First-principles data

Compound & Space group & Theory & Result \\
\hline
BaGeB2Se6 & #1 & r2SCAN shifted to the HSE06 gap & static refractive index n(0) 2.60; ε_inf 6.78; 589 nm refractive index 2.81; long-wavelength birefringence 0.144; birefringence at a wavelength of 589 nm 0.223; Abbe number 8.4 \\
HfH2S & R3m & r²SCAN & ΔE_hull 0.0 meV atom⁻¹; energy of cohesion 4.50 eV per atom; ρ_calc 8.06 g/cm3; ΔEf with SOC -0.996 eV per atom \\